Computed values

Q: What does r²SCAN give for Gd (space group R-3m)?
A: The largest site-resolved magnetic moment is 7.71 μB, the μ_0M_s is 0.00 T, the modulus of the electron spin polarization P(EF) is 0.00 % and the energy of the lowest non-ferromagnetic order relative to the ferromagnetic state is -6 meV per magnetic atom.
When Gd (hcp, P63/mmc) is measured, the saturation magnetisation is 2.65 T (0 K). When Gd (phase not stated) is measured, the ordered moment is 7 μB (for Gd, 4.2 K, neutron diffraction).

Task: estimate the r²SCAN result for delta3-MoN.
Answer: crystal density 9.09 g/cm³, decomposition energy (negative if stable) 32 meV/atom, energy of cohesion 5.71 eV atom⁻¹ and total DOS at the Fermi energy 0.34 per eV per atom
In the lab, MoN (hexagonal) shows a density of 9.18 g/cm³ (theoretical (full) density).

Q: What does r2SCAN+rVV10 give for a (10-14)-oriented surface of MgScAlO4 (space group R3m) (remark: may be polar)?
A: The γ_surf is 1.85 J m⁻².

Task: estimate the r²SCAN result for a (2-1-13)-oriented surface of trigonal V6C5.
Answer: γ_surf 2.37 J m⁻²

Task: estimate the r2SCAN+rVV10 result for Sr3IrZn3 (space group C2/m).
Answer: net magnetization 0.00 Bohr magnetons per atom

Task: estimate the r2SCAN+rVV10 result for Ba2GeSb4S10 (space group P42/mbc).
Answer: incompressibility 26 GPa

Task: estimate the r²SCAN result for Ho2MgGe2 (space group P4/mbm).
Answer: incompressibility 81 GPa

Q: What does r²SCAN give for a (110)-oriented surface of Sc4V23HgGe24 (space group C2)?
A: The γ_surf is 1.73 J m⁻².

Q: What does r2SCAN+U give for the (10-2) surface of Fe7In(PO4)8 (space group P1)?
A: The γ_surf is 0.49 J m⁻².

Q: What does r2SCAN+rVV10 give for WGa31Sb8As24 (space group Cm)?
A: The net magnetization is 0.05 Bohr magnetons per atom.

Q: What does r²SCAN give for a (110)-oriented surface of Sr2ZnN2 (space group I4/mmm)?
A: The valence band maximum below the vacuum level is 3.24 eV.

Task: estimate the HSE result for HgBeS2 (space group I-42d).
Answer: computed band gap 2.53 eV

Task: estimate the r²SCAN result for a (11-1)-oriented surface of La12Y11AlO24(O2)12 (space group Cm).
Answer: γ_surf 0.89 J m⁻²

Task: estimate the r²SCAN result for a (111)-oriented surface of Ti2NbPd (space group Fm-3m).
Answer: γ_surf 2.23 J m⁻²

Q: What does GGA-PBEsol give for a (001)-oriented surface of Ti6Ge5 (space group Ibam)?
A: The γ_surf is 1.86 J m⁻².

Q: What does r²SCAN give for a (101)-oriented surface of WSi (space group P4/nmm)?
A: The γ_surf is 2.71 J m⁻².